First-principles data

We ran rVV10 on a 2D form of ordered W0.5Mo0.5S1.5Se0.5 (space group Pmc21) (1 layer) and found that its formation enthalpy is -0.74 eV per atom.